## adsorption system AlH2(N(CH3)2) on molybdenum (110)
rev-vdW-DF2 results
shortest bond from adsorbate Al to surface Mo: 2.57 Å
shortest bond from adsorbate N to surface Mo: 2.39 Å
shortest bond from adsorbate H to surface Mo: 1.85 Å
Al-N bond length within the adsorbate: 1.90 Å
C-N bond length within the adsorbate: 1.47 Å
Al-H bond length within the adsorbate: 1.79 Å